Computed values

DFT-r2SCAN predicts that Pd2Ag3Zn (#123) (spin-orbit: if heavy) has a phonon-limited resistivity at 300 K along the best direction in r2SCAN, with any correction for spin-orbit coupling of 2.39 μΩ cm, a ratio of the highest to the lowest resistivity by direction in r2SCAN, with any correction for spin-orbit coupling of 1.13, a phonon-limited resistivity at 77 K by Ziman's formula in r2SCAN, with any correction for spin-orbit coupling of 0.47 μΩ cm, a rise of the phonon-limited resistivity with temperature at 300 K in r2SCAN, with any correction for spin-orbit coupling of 0.352 % per K, a Drude lifetime of the electrons at 300 K of 37.1 fs and a plasma energy in r2SCAN of 7.14 eV. Slack's formula on r2SCAN+U's elastic constants predicts that Ni5O8 (#166) has a lattice thermal conductivity at 300 K by Slack's formula of 9.8 W/(m K). DFT-r2SCAN predicts that NaAg5Si3O9 (#19) has a theoretical band gap of 1.50 eV. DFT-HSE06 predicts that CaSnTe2 (P4/mmm) has a theoretical band gap of 0.50 eV. r2SCAN, with independent particles gives Sr2AuSi3 (#191) (gap: HSE06, wavelength: 365, period: 100, width: 30, height: 150) a film's refractive index n at 365 nm of 2.90 and a film's extinction coefficient k at 365 nm of 2.20. DFT-r2SCAN predicts that Mg3Si(BO3)2(CO3)2 (#148) has a density of 3.23 g/cm³, an energy above competing phases of 37 meV/atom and a cohesive energy of 6.06 eV/atom. DFT-r2SCAN predicts that ScRhSe3 (#161) has a magnetic moment of 0.00 μB/atom. r2SCAN+rVV10 predicts that ordered In0.5Ga0.5N (#33) has a density of 6.68 g/cm³ and a cohesive energy of 4.24 eV/atom. r2SCAN+rVV10 gives Be2GeS4 (#82) a magnetic moment of 0.00 μB/atom. Boltzmann equation in PET-MAD, on a structure that the potential relaxed and DFT didn't gives Al2TeO6 (#136) (temperature: 300) a share of the lattice thermal conductivity that is tunnelling between modes at 300 K by the Boltzmann equation in a learned potential of 1.42 %, a share of the heat-carrying phonons' scattering that is by four-phonon collisions at 300 K by the Boltzmann equation in a learned potential of 1.8 %, a free path beyond which half of the heat is carried at 300 K by the Boltzmann equation in a learned potential of 84.8 nm, a lattice thermal conductivity along a at 300 K by the Boltzmann equation in a learned potential of 28.67 W/(m K), a lattice thermal conductivity along b at 300 K by the Boltzmann equation in a learned potential of 28.67 W/(m K) and a lattice thermal conductivity along c at 300 K by the Boltzmann equation in a learned potential of 35.35 W/(m K). Eliashberg theory (on r2SCAN's linear response, with PBEsol's spin-orbit correction) gives ZrNbTe (#129) (spin-orbit: if heavy) a superconducting temperature by isotropic Eliashberg theory of 6.9 K, a superconducting temperature by anisotropic Eliashberg theory in r2SCAN, with any correction for spin-orbit coupling of 8.5 K, an electron-phonon coupling λ of 0.91, a logarithmic mean energy of the phonons that couple in r2SCAN, with any correction for spin-orbit coupling of 12.4 meV, a Sommerfeld coefficient γ in r2SCAN, with any correction for spin-orbit coupling of 10.96 mJ/(mol K²) and a London penetration depth without defects in r2SCAN, with any correction for spin-orbit coupling of 101 nm. r2SCAN+rVV10 predicts that Zr3TiO8 (I-42m) has a magnetic moment of 0.00 μB/atom. DFT-r2SCAN predicts that CsBa2Pd2Si15 (#146) has a shear modulus of 34 GPa and a Young's modulus of 90 GPa. DFT-HSE06 predicts that CsBi3Ge2As6O24 (P-3) has a theoretical band gap of 4.12 eV. DFT-HSE06 gives In2TeO5 (P-1) a theoretical least direct gap of 3.60 eV. DFT-HSE06 predicts that CsTaO3 (#148) has a volume of 18.9 Å³/atom.